Calculated properties

Task: estimate the r²SCAN+rVV10 result for Cs6TeI2Br2 (C2/m).
Answer: electrons per atom (filled shells, Cs 5p) 6.0, band centre from the valence band top (filled shells, Cs 5p) -8.73 eV, electrons per atom (filled shells, Te 5s) 1.8, band centre from the valence band top (filled shells, Te 5s) -8.55 eV, electrons per atom (filled shells, Te 5p) 5.4 and band centre from the valence band top (filled shells, Te 5p) -0.05 eV

Q: What does r²SCAN with spin–orbit coupling give for lanthanum(III) selenide (P-3m1)?
A: The valence spin splitting is 0.00 meV, the valence spin splitting coefficient α is 0.00 eV Å, the conduction spin splitting is 0.00 meV and the conduction spin splitting coefficient α is 0.00 eV Å.

Task: estimate the r²SCAN+U result for F5 Fe1 Mg1 (C2/c).
Answer: hole mass (at 4° from a) 5.8 m_e and hole mass (along b) 9.8 m_e

Task: estimate the r²SCAN+U result for K1 O8 P2 W1 (P21/c).
Answer: hole mass (along a) 2.1 m_e

Q: What does DFT-r2SCAN give for Co2Pt9Zn (P4/mmm)?
A: The nearest neighbours (Co–Pt) is 2.72 Å, the nearest neighbours (Pt–Pt) is 2.73 Å and the nearest neighbours (Pt–Zn) is 2.74 Å.

Q: What does r²SCAN+rVV10 give for C12H8N2O4Zn (Fdd2)?
A: The volume is 10.2 Å³ per atom.

Q: What does DFT-r2SCAN give for As4 Fe1 (C2221)?
A: The formation energy is -0.05 eV per atom.

Task: estimate the r²SCAN+U shifted to the HSE06 gap result for Ge1 In1 Ni2 O6 (P1).
Answer: computed onset above band gap 0.06 eV, onset of direct absorption at 10 per μm 2.16 eV, direct absorption at 589 nm 0.00 per μm and efficiency of an ideal solar cell 0.5 μm thick by direct absorption 19.6 %

Task: estimate the DFT-HSE06 result for Cr1 La2 N3 (Immm).
Answer: computed band gap 0.00 eV

Q: What does DFT-r2SCAN give for Mn1 Rh1 Si1 (P-62m)?
A: The wavelength (dip in reflectance) is 560 nm and the reflectance (dip in reflectance) is 45 %.

Task: estimate the DFT-r2SCAN result for Ag1 Ca2 Pd3 Sb4 (P-4m2).
Answer: plasma frequency 3.85 eV, rms Fermi velocity 6.49 ×10⁵ m/s, resistivity times mean free path 22.7 ×10⁻¹⁶ Ω m², lowest plasma frequency 3.23 eV, highest plasma frequency 4.13 eV and resistivity times mean free path along best axis 19.5 ×10⁻¹⁶ Ω m²

Q: What does DFT-HSE06 give for Gd1 O2 Rb1 (R-3m)?
A: The computed least direct gap is 5.01 eV.

Q: What does DFT-r2SCAN give for La2IrPd (Amm2)?
A: The electrons per atom (filled shells, La 5d) is 2.1, the band centre from the Fermi level (filled shells, La 5d) is -2.46 eV, the electrons per atom (filled shells, La 4f) is 0.2, the band centre from the Fermi level (filled shells, La 4f) is -2.08 eV, the electrons per atom (filled shells, Ir 5d) is 8.1 and the band centre from the Fermi level (filled shells, Ir 5d) is -2.21 eV.

Q: What does r²SCAN+rVV10 give for Li1 Np1 S4 Sb1 (Imma)?
A: The electrons per atom (filled shells, S 3p) is 4.6 and the band centre from the valence band top (filled shells, S 3p) is -2.96 eV.

Q: What does DFT-HSE06 give for C5H8BF3N2 (P21/m)?
A: The computed band gap is 5.17 eV.

Task: estimate the DFT-r2SCAN result for F9 K3 Na2 Tl1 (P-3m1).
Answer: mean Bader basin volume (K) 21.0 Å³, mean Bader basin volume (Na) 7.2 Å³, mean Bader basin volume (Tl) 14.4 Å³ and mean Bader basin volume (F) 17.0 Å³

Task: estimate the DFT-r2SCAN result for Chevrel phase HoMo6S8.
Answer: unscreened plasma energy of free electrons 1.48 eV, least unscreened plasma energy over polarisations 0.99 eV, lowest plasmon 21.76 eV, sunlight absorbed by an opaque piece 60 %, daylight through a 10 nm film 25 % and width of hyperbolic range 0.00 eV

Q: What does DFT-r2SCAN give for Mn1 Se2 Ti6 (P-62m)?
A: The plasma frequency is 2.52 eV, the rms Fermi velocity is 2.51 ×10⁵ m/s, the resistivity times mean free path is 21.1 ×10⁻¹⁶ Ω m², the lowest plasma frequency is 1.82 eV, the highest plasma frequency is 3.53 eV and the resistivity times mean free path along best axis is 11.2 ×10⁻¹⁶ Ω m².

Task: estimate the DFT-r2SCAN result for Ca1 In4 Sc3 (R-3m).
Answer: absorption of a small sphere in water (400 to 700 nm) 15 μm²/μm³ and absorption of a small sphere in water (700 to 1350 nm) 5.0 μm²/μm³

Task: estimate the r²SCAN+rVV10 result for C24H16N8O12 (P-1).
Answer: nearest neighbours (C–H) 1.08 Å, nearest neighbours (H–O) 1.11 Å, nearest neighbours (O–N) 1.22 Å, nearest neighbours (C–O) 1.23 Å, nearest neighbours (N–N) 1.25 Å and nearest neighbours (C–N) 1.34 Å

Task: estimate the r²SCAN+rVV10 result for Sb5O7F (C2/m).
Answer: mean Bader basin volume (Sb) 21.1 Å³, mean Bader basin volume (O) 13.6 Å³ and mean Bader basin volume (F) 17.7 Å³

Q: What does r²SCAN shifted to the HSE06 gap give for Bi1 Lu1 O4 (I41/a)?
A: The computed onset above band gap is 0.09 eV, the onset of direct absorption at 10 per μm is 2.86 eV, the direct absorption at 589 nm is 0.00 per μm and the efficiency of an ideal solar cell 0.5 μm thick by direct absorption is 15.0 %.

Task: estimate the r²SCAN+rVV10 result for Gd3 I3 Si1 (I4132).
Answer: states at the Fermi level per eV per atom of its element (Gd 5d) 0.66, states at the Fermi level per eV per atom of its element (Gd 4f) 0.055, states at the Fermi level per eV per atom of its element (Si 3p) 0.061 and states at the Fermi level per eV per atom of its element (I 5p) 0.035

Q: What does r²SCAN+U give for Ca2 Cr1 F6 (P21/c)?
A: The volume is 16.3 Å³ per atom.